DFT results

- Ni5Ge [Cmme, #67], (110)-oriented surface, 8.1 Å film: HSEsol magnetic moment 0.59 Bohr magnetons per atom